Calculated properties

crystal, case, functional, remark, areal number density of film N to electrode Al contacts [per nm²], shortest N(film)–Al(electrode) distance [Å], average contact length d_avg from nitrogen in the film to aluminum in the electrode [Å], areal number density of film Sc to electrode Al contacts [per nm²], shortest Sc(film)–Al(electrode) distance [Å], average contact length d_avg from scandium in the film to aluminum in the electrode [Å]
a shorted capacitor of wurtzite Al0.67Sc0.33N (0001) between Al(111) electrodes, "16 cation planes thick, ordered alloy with zigzag chains of the rarer cation, fcc Al strained to fit the film, abrupt single-domain model, at the interface that the polarization points away from", r2SCAN+rVV10, not checked against measurements; an electrode reconstructed, 10.9, 1.92, 1.94, 14.5, 2.96, 3.24